NaLiGeTeO<sub>6</sub> (R3, #146) (+1% (0001) biaxial strain) was studied in GGA-PBEsol, where its electron band mass equals 0.47 m₀.